Simulation summary

Within r²SCAN ΔSCF, a Ga atom (neighbours O at 1.83, 1.83, 1.86 and 1.97 Å; nearest metal Zn at 3.08 Å; 2.37 Å from the defect) at interstitial H (charge +1; as a hydroxyl; nearest metals Ga at 2.4 Å, Ga at 2.4 Å, Ga at 2.7 Å, In at 3.1 Å and Ga at 3.1 Å) in amorphous In-Ga-Zn-O (In:Ga:Zn = 1:4:1) (remark: not checked against measurements; a learned potential made the glass; without the cell's charged background, about 0.2 eV higher per unit of positive charge) is found to have a core-level Ga 2p binding-energy shift (relative to its element's mean in the defect-free film) of 0.37 eV. A Ga atom (neighbours O at 1.87, 1.94, 1.95 and 1.97 Å; H at 1.74 Å; nearest metal Ga at 2.94 Å; 1.74 Å from the defect) at an O vacancy holding one H (charge +1; as H on metal; the missing O was bonded to 3 Ga; nearest metals Ga at 1.8 Å, Ga at 1.8 Å, Ga at 2.0 Å, Zn at 2.9 Å and Ga at 3.0 Å) in amorphous Ga-Zn mixed oxide with a molar Ga-to-Zn ratio of 5:1 was studied in LAK ΔSCF on r²SCAN geometries (remark: not checked against measurements; a learned potential made the glass; without the cell's charged background, about 0.2 eV higher per unit of positive charge), where its core-level Ga 2p binding-energy shift (relative to its element's mean in the defect-free film) equals 0.11 eV.